DFT results

compound; symmetry; case; method; remark; result
BaPtIn5; P4/mmm; neutral missing In atom (v_In) (3-fold site), vs. pure elements, 28 atoms/cell; r²SCAN+SOC; -; defect formation energy 0.84 eV
In5Ga2Sb7; F222; -; PET-MAD-S 1.6 (machine-learned potential); -; formation energy 0.00 eV per atom
YScIrNi; F-43m; -; PBEsol; -; "average DOS within approximately ±0.2 eV of the Fermi level 0.533 states/eV per atom; average Fermi velocity 5.808 10⁵ m/s; Hill-averaged shear modulus G_H 42.04 GPa; Young's modulus (Voigt–Reuss–Hill average) 113.9 GPa; elastic constant C11 177.0 GPa; elastic constant C12 108.2 GPa"
Sr4HgPb2; R-3m; In replacing Pb (In_Pb), 1 out of 8; MACE-MPA-0 (machine-learned potential); -; energy of substitution 0.60 eV
Al3N2P; I-4m2; neutral Al vacancy (next to 4 N), 54-atom cell, from the pure elements; PBEsol; -; defect formation energy 4.76 eV
Sc2InN3; Pmmm; neutral interstitial N (N_i), 24-atom host supercell; r²SCAN; -; "calculated maximum bandgap in the neighbourhood of the Fermi energy 0.279 eV; calculated electronic gap between occupied and empty levels 0.108 eV"
Zr2VNi3; R-3m; neutral missing Zr atom (Va_Zr), 24-atom host supercell; r²SCAN; -; "average DOS within approximately ±0.4 eV of the Fermi level 1.004 states/eV per atom; near-E_F spin polarization 10.86 %; net magnetic moment of the simulation cell (spin only) 6.851 μ_B; maximum spin magnetic moment on a single atom 1.366 μ_B"
Sr2CuWO6(100) surface; I4/m; 10.7 Å thick film; HSE06; -; electron affinity 4.33 eV
Y3MnAl3Si2; P-62m; Sc replacing Y (Sc_Y), 1 out of 9; PBEsol; not the ground state; "a-axis lattice constant 6.796 angstrom; length of lattice vector c 4.156 angstrom; mean dopant-site bond length (CN = 15) 3.160 angstrom; change in cell volume per atom -1.265 %"
Co8SiGe3; Pm; -; PBEsol; -; V/N 10.9 A^3/atom
Fr2VOF5(100) surface; I4mm; 9.5 Å thick film; HSE06; -; "mean NN distance 2.086 angstrom; film thickness t from the outermost nuclear positions 8.914 angstrom; min. internuclear distance 1.586 angstrom"
Ni6SiSb; P4/mmm; Bi substituting for Sb, 1 in 4; PBEsol; -; energy of substitution 1.32 eV